MoBr4 adsorbed on Si-terminated Mo3Si(110) precovered with 5.9 I per nm², 1.35 nm² cell by rev-vdW-DF2 (remark: an adsorbed state may be short-lived) → longest Mo–Br bond in the adsorbed species 2.39 Å